* single MoS2 sheet placed on a single polar sheet of CuInP2Se6, 2×2 MoS2 on the Cu side of a 1×1 polar layer strained to match, P toward MoS2: HSE06-D3(BJ) on r2SCAN+rVV10 geometries (remark: not checked against measurements) step in the planar-averaged electrostatic potential, upper vacuum minus lower 0.333 V
* monolayer of SnSe2 atop a polar In2S3 monolayer isostructural with α-In2Se3, 1×1 on 1×1 supercell, polar layer strained to match, polarization pointing away from SnSe2, which sits on the sixfold-coordinated side: HSE06-D3(BJ) on r2SCAN+rVV10 geometries (remark: not checked against measurements) step in the planar-averaged electrostatic potential, upper vacuum minus lower -1.691 V
* monolayer GaSe-type AlTe on a polar monolayer of α-In2Se3, 1×1 on 1×1 cells, the polar layer strained to fit, the polar layer's dipole towards GaSe-type AlTe, which lies on its fourfold side: HSE06-D3(BJ) on r2SCAN+rVV10 geometries (remark: not checked against measurements) step in the planar-averaged electrostatic potential, upper vacuum minus lower 1.453 V
* monolayer H-MoTe2 on a polar monolayer of α-In2Se3-type Ga2S3, 1×1 on 1×1 cells, the polar layer strained to fit, the polar layer's dipole towards H-MoTe2, which lies on its fourfold side: HSE06-D3(BJ) on r2SCAN+rVV10 geometries (remark: not checked against measurements) step in the planar-averaged electrostatic potential, upper vacuum minus lower 1.670 V